Computed values

When a Ti atom (bonded to 5 N at 2.02 to 2.19 Å and 1 Cl at 2.54 Å; bonded to the added Cl; in the electrode's outer plane) at Cl on O's site (2.3 Å into the monoclinic ZrO2(010) from the electrode's outer plane) in a stack of TiN(001)/m-ZrO2(010)/TiN(001) stack is calculated with LAK ΔSCF on r²SCAN geometries (remark: atoms' shifts narrowly missed their lab check; one small model of the interface; the stack has a lower, rebuilt form; includes a wider rearrangement of the stack; the stack's own moments are left out), the Ti 2p core-level shift relative to the same atom in the defect-free structure is -0.20 eV.